r2SCAN predicts that bcc W Σ3 (111)[11̄0] symmetric tilt grain boundary containing Ru solute (most energetically favourable interstice, solute density of one atom per 0.70 nm²) (remark: this method missed its lab check) has an energy of the segregated solute minus that of the solute on a substitutional site in bulk W of -0.79 eV.